rev-vdW-DF2 run on splitting of surface-bound SiBr into adsorbed bromine and silicon atoms on W(110) (remark: the saddle is mainly another motion than the bond's breaking) finished: Si-Br separation at the saddle point for the dissociating bond = 2.32 Å, imaginary frequency of the transition state (magnitude, rigid slab) = 45 cm⁻¹, total net Bader charge of the adsorbed species in the TS geometry = -0.39 e, zero-point energy correction to the forward activation energy = -0.01 eV